potassium hexaiodoplatinate (K2PtI6) (P4/mnc)
functional: r2SCAN+rVV10
hole eff. mass (ab plane): 1.3 m_0
m_h* (∥ c): 5.9 m_0

C33H33Fe3MoO3P3 (R3)
functional: r2SCAN+rVV10
average partial charge on molybdenum by Bader partitioning: 1.16 e
average partial charge on iron by Bader partitioning: 0.84 e
average partial charge on hydrogen by Bader partitioning: -0.03 e
average partial charge on carbon by Bader partitioning: -0.12 e
average partial charge on phosphorus by Bader partitioning: 1.64 e
average partial charge on oxygen by Bader partitioning: -1.24 e

GaTiF5 (C2/c)
functional: r2SCAN+U
theoretical minimum vertical gap between the valence and conduction bands: 2.03 eV

6H-silicon carbide (P63mc)
functional: r2SCAN shifted to the HSE06 gap
index of refraction at 589 nm for light polarized perpendicular to the c-axis: 2.56
RI at 589 nm (along c): 2.60
measured: refractive index = 2.647 (6H, at 589 nm, in the basal plane), refractive index = 2.68 (6H, at 620 nm, along c, 293 K)

Rb3La2AcSe6 (C2/m)
functional: r2SCAN+rVV10
5f orbital population per Ac atom (occupied states): 0.5
actinium 5f band centre (filled states only, valence band top at zero): -1.91 eV
4p orbital population per Se atom (occupied states): 4.9
selenium 4p band centre (filled states only, valence band top at zero): -0.96 eV

Ca4CmO(BO3)3 (Cm)
functional: DFT-r2SCAN
effective mass of electrons at an angle of 6° to the crystallographic c axis: 2.1 m_0
electron effective mass along b: 3.2 m_0
effective mass of conduction electrons along a direction inclined 6° to the reciprocal lattice vector a*: 3.8 m_0

Sc2NiIr3Si4 (P-4m2)
functional: DFT-r2SCAN
unscreened intraband plasma energy: 3.87 eV
smallest eigenvalue of the unscreened plasma frequency tensor: 2.48 eV
lowest plasmon frequency: 20.45 eV
−Re(ε)/Im(ε) at a wavelength of 633 nm: 0.40
solar energy absorption of an opaque layer: 41 %
VLT (10 nm film): 35 %

YZr5O12 (P1)
functional: DFT-r2SCAN
mean Bader atomic volume of yttrium: 11.9 Å³
mean Bader atomic volume of zirconium: 10.0 Å³
mean Bader atomic volume of oxygen: 12.5 Å³